DFT results

Task: estimate the BEEF-vdW on rev-vdW-DF2 geometries result for an ordered monolayer of the phosphonic acid C11H23O3P (R-PO(OH)2 → RPO3H* + ½ H2, R = undec-10-enyl) on pristine Cu(111) (5.21 molecules per nm², 2 per cell) (remark: not checked against measurements).
Answer: energy change per molecule on reaction of the gas with the uncoated surface (negative if energy is released) -1.30 eV and φ (uncoated substrate) 4.99 eV